First-principles data

We ran rev-vdW-DF2 on the reaction Rh(acac)(cod)* + H* → Rh(cod)* + Hacac* on Rh(211) precovered with 11.2 H per nm² (1.78 nm² cell, Hacac: acetylacetone (enol), acac: acetylacetonate, cod: 1,5-cyclooctadiene) (remark: the barrier may be too high, as the path starts above the reactants' lowest state; the barrier may be too low, as DFT didn't follow the whole path; DFT didn't follow the whole path) and found that its Rh-O bond length in the transition state (breaking bond) is 2.09 Å, its length of the forming O-H bond in the transition state is 1.38 Å, its ν‡ (magnitude of the imaginary frequency, fixed slab) is 842 cm-1, its Bader charge on the adsorbate in the transition state (net) is 0.06 e and its ΔZPE‡ (forward) is 0.01 eV.